Formula & System & Theory & Remark & Molecular adsorption energy (negative if bound) [eV] \\
\hline
clean W(110) surface & HfI4 adsorbed on a full inhibitor layer of butanethiol (bound by BuSH → C4H9* + S* + ½ H2; 2.7 per nm²), less one molecule per cell,, cell footprint 1.48 nm² & rev-vdW-DF2//r²SCAN+rVV10 & not checked against measurements & -3.29 \\
amorphous SiO$_2$ film surface with an areal OH density of 4.1/nm² & (cyclopentadienyl)tris(dimethylamido)hafnium adsorbed on a full inhibitor layer of 1,2,4-triazole (bound by triazole + OH* → C2H2N3* + H2O; 3.4 per nm²), less one molecule per cell,, cell footprint 1.45 nm² & r²SCAN+rVV10 & not checked against measurements; one patch of a glass that a learned potential made; the slab has a lower form & -0.93 \\
amorphous Si$_3$N$_4$ surface with 4.3 NH$_2$ nm⁻² and 4.3 NH nm⁻² & Mo(C6H6)2 adsorbed on a full inhibitor layer of acetic acid (bound by AcOH + NH2* → C2H3O2* + NH3; 4.3 per nm²), cell footprint 1.16 nm² & r²SCAN+rVV10 & not checked against measurements; a structure isn't fully relaxed; one patch of a glass that a learned potential made; the slab has a lower form & -0.74 \\
bare Ru(0001) & methoxo(methyl)bis(methylcyclopentadienyl)hafnium adsorbed on a full inhibitor layer of trimethoxy(propyl)silane (bound by Si(nPr)(OMe)3 → SiC6H15O3* + ½ H2; 1.9 per nm²), less one molecule per cell,, 1.57 nm² cell & r²SCAN+rVV10 & not checked against measurements & -1.73 \\
amorphous Al2O3 with 7.2 OH per nm² & trimethylaluminium adsorbed on a full inhibitor layer of aniline (bound by aniline + OH* → C6H6N* + H2O; 4.5 per nm²), 1.11 nm² cell & HSE06-D3(BJ)//r²SCAN+rVV10 & not checked against measurements; one patch of a glass that a learned potential made; the slab has a lower form & -0.51 \\